compound  symmetry  functional  energy of mixing from K2TiF6 and Tl2TiF6 in the P-3m1 structure [meV/atom]
KTlTiF6  No. 156  DFT (r2SCAN)  5.738